Within r2SCAN+rVV10, the reaction Ga(OH)* + F* + H2O(g) → Ga(OH)2* + HF(g) at a top Ga atom (originally bonded to 3 F and 2 O) on fluorinated β-Ga2O3(010) with 11.6×10¹⁴ F/cm² (lateral cell area of 1.37 nm²) (remark: not checked against measurements; the surface is metastable, as it has a lower form) is found to have an energy change on ligand uptake of -0.04 eV.
Within PBEsol on r2SCAN geometries, copper diffusion via vacancies in W (space group Pm-3n, cubic) (W-site substitutional–vacancy pair, vacancy also on the W site) (remark: the same calculation in r2SCAN missed its lab check on differences between solutes) is found to have an intrinsic diffusion activation energy (equilibrium vacancies) of 6.57 eV and an activation energy for diffusion with a frozen-in vacancy concentration of 2.82 eV.
Within LDA, polar orthorhombic (Pca21) HfO2 with Gd on 6.25% of the cation sites and compensating vacancies on 1.56% of the O sites ((001) film at -1% biaxial strain, one quasi-random Hf30Gd2O63 cell, single domain, axis 1 the long one and 3 along the polarization as counted from fluorite) (remark: not checked against measurements) is found to have an elastic stiffness C44 of 91 GPa, an elastic stiffness C55 of 93 GPa and an elastic stiffness C66 of 133 GPa.
Within r²SCAN, an O vacancy near the interface of amorphous Al2O3 on amorphous In3GaZn2O8 (6.6 Å into the amorphous In3GaZn2O8 from interface 2, total charge 0, reaction: the O vacancy + H2 → 2 H on its cations) (remark: one path at one site in one model; the H2 is bound to the site; an end point may not be fully relaxed; more than one step, with one saddle converged; the path dips below its start; the start differs between HSE06 and r2SCAN; only H's modes are counted; not checked against measurements) is found to have a ZPE correction to the forward barrier (H) of -0.133 eV, a zero-point vibrational energy (ZPVE) correction to the forward barrier height, deuterium case of -0.094 eV, a ΔZPE of the reverse barrier with hydrogen of -0.082 eV, a ZPE correction to the reverse activation energy (D) of -0.058 eV, a change in reaction energy due to zero-point energy, for hydrogen of -0.051 eV and a ΔZPE of reaction for D of -0.036 eV.